First-principles data

When cubic antiperovskite Ca3SnO (+2.25% uniaxial deformation along [001]) is calculated with LDA, the lowest optical phonon at the zone centre (negative if imaginary) is 114.9 cm⁻¹.

When SnSiO4 (Cmmm) (-3% biaxial strain parallel to (100)) is calculated with rigid-ion Morse (force field), the lowest optical phonon at the zone centre (negative if imaginary) is -39.05 cm⁻¹.

We ran PBEsol on BaSn3 (Pm-3m) and found that its lowest optical phonon at the zone centre (negative if imaginary) is -56.90 cm⁻¹.

When cubic SrSnO3 (-1% uniaxial deformation along [001]) is calculated with PBE, the lowest optical phonon at the zone centre (negative if imaginary) is 54.39 cm⁻¹, the mean electronic relative permittivity is 4.384 and the long-wavelength refractive index (mean over directions) is 2.094.

We ran PBE on B2NP (P3m1) and found that its lowest optical phonon at the zone centre (negative if imaginary) is 274.8 cm⁻¹.

We ran PET-OMAD-S (machine-learned potential) on NbTaSi4 (F222) and found that its lowest optical phonon at the zone centre (negative if imaginary) is 157.8 cm⁻¹.

We ran r²SCAN on Al2PAs (P3m1) (-1% biaxial strain parallel to (0001)) and found that its lowest optical phonon at the zone centre (negative if imaginary) is 52.06 cm⁻¹, its mean electronic relative permittivity is 7.732, its long-wavelength refractive index (mean over directions) is 2.781 and its birefringence (extraordinary less ordinary index) is 0.017.

We ran PBEsol on GaSb (P4/mmm) (P = 3 GPa) and found that its lowest optical phonon at the zone centre (negative if imaginary) is 49.78 cm⁻¹.

When CuCoNi2 (F-43m) is calculated with SevenNet-l3i5 (machine-learned potential), the lowest optical phonon at the zone centre (negative if imaginary) is 167.3 cm⁻¹.

We ran PET-OMat-S (machine-learned potential) on CrPt3Si4 (R3) and found that its lowest optical phonon at the zone centre (negative if imaginary) is 65.90 cm⁻¹.

When Ca2NF (P-3m1) is calculated with SevenNet-0 (machine-learned potential), the lowest optical phonon at the zone centre (negative if imaginary) is -41.70 cm⁻¹.

We ran MACE-MPA-0 (machine-learned potential) on MgPbAl4O8 (F-43m) and found that its lowest optical phonon at the zone centre (negative if imaginary) is 138.5 cm⁻¹.